When a Gd atom occupying a Zn lattice site (Gd_Zn) in zinc-blende ZnS (F-43m, no. 216) is calculated with DD-RSH-CAM, the r_min(Gd–S), charge state q = +1 is 2.57 Å, the Gd displacement from the ideal lattice site, charge state +1 is 0.14 Å, the r_min(Gd–S), charge state q = 0 is 2.57 Å, the Gd displacement from the ideal lattice site, charge state 0 is 0.44 Å, the r_min(Gd–S), charge state q = -1 is 2.58 Å and the Gd displacement from the ideal lattice site, charge state -1 is 0.22 Å.